{"compound": "TiRh7", "space_group": "Fm-3m", "system": "(001) biaxial strain, ε∥ = +3%, ε⊥ = 0", "method": "r2SCAN+SOC", "N(E) within ~0.2 eV of EF [states/eV per atom]": 0.954, "strain energy Es [meV per atom]": 42.79, "average in-plane stress (tensile positive) [GPa]": 15.32}